Cr5B3 (001) on Ir2Si (100) by r2SCAN+rVV10 => work of separation (WoS) 5.65 J m-2, shortest interfacial contact distance 2.19 Å, contact potential difference -0.323 eV